lithium lutetium indium oxide Li2LuInO4 (space group No. 119)
functional: DFT-PBE
electron effective mass m*: 0.37 m_e

GeSi2 (space group No. 119), +2% uniaxial strain along [001], other dimensions held
functional: DFT-PBE
electron effective mass m*: 0.28 m_e

hafnium zirconium titanium oxide Hf2ZrTiO8 (space group No. 160), at 8 GPa
functional: DFT-PBEsol
electron effective mass m*: 2.13 m_e

Ga3P2As (space group P3m1), +1.5% shear strain between [11-20] and [0001]
functional: DFT-PBEsol
remark: doubtful
electron effective mass m*: 0.18 m_e

magnesium zinc oxide MgZn2O3 (space group No. 9)
functional: DFT-PBEsol
electron effective mass m*: 0.23 m_e

In3GaTe4 (space group P3m1)
functional: revPBE+D3(BJ)
remark: doubtful: the gap is so narrow that the bands may be inverted
electron effective mass m*: 0.26 m_e

HfSiC2 (space group No. 186)
functional: DFT-PBEsol
electron effective mass m*: 0.50 m_e

GeSi2N4 (space group No. 6), +2% biaxial strain in the (001) plane
functional: DFT-PBE
electron effective mass m*: 0.39 m_e

SiO2 (space group P6222), -1% biaxial strain in the (0001) plane
functional: GLLB-SC
electron effective mass m*: 0.56 m_e
observed: SiO2 (amorphous): electron mass = 0.5 m_e (film, tunnelling effective mass, thermally grown thin oxide, Fowler-Nordheim tunnelling)

ZnSnO2 (space group Imma)
functional: DFT (LDA)
electron effective mass m*: 0.24 m_e

Al2GaBAs4 (space group P-42m), -1.2% biaxial strain in the (001) plane
functional: r2SCAN+rVV10
electron effective mass m*: 0.22 m_e

Cd8SSe7 (space group No. 6)
functional: DFT-PBE
electron effective mass m*: 0.08 m_e